DFT results

Au-Cu-Sn compound Au2CuSn3 in C2/m, No. 12, -3.6% biaxial strain in (100), no Poisson relaxation | DFT-PBEsol | electronic DOS in a window of about ±0.4 eV centered on the Fermi energy 0.340 states/eV per atom | energy relative to the unstrained structure 40.72 meV/atom | mean biaxial stress (tension positive) -9.329 GPa
lithium iron tin germanide LiFe6SnGe3 in R3m, No. 160, biaxial ε∥ = -2.4%, (0001) plane | DFT-PBE | electronic DOS in a window of about ±0.4 eV centered on the Fermi energy 0.760 states/eV per atom | spin polarisation of the electronic states near the Fermi level -39.91 % | largest on-site spin moment 1.937 Bohr magnetons | energy relative to the unstrained structure 12.87 meV/atom | mean biaxial stress (tension positive) -5.824 GPa
tungsten titanium molybdenum sulfide WTiMo2S8 in Pm, No. 6 | PBE+D3(BJ) | electronic DOS in a window of about ±0.4 eV centered on the Fermi energy 0.410 states/eV per atom
vanadium ruthenium nitride VRuN2 in P-6, No. 174 | DFT-PBEsol | electronic DOS in a window of about ±0.4 eV centered on the Fermi energy 0.759 states/eV per atom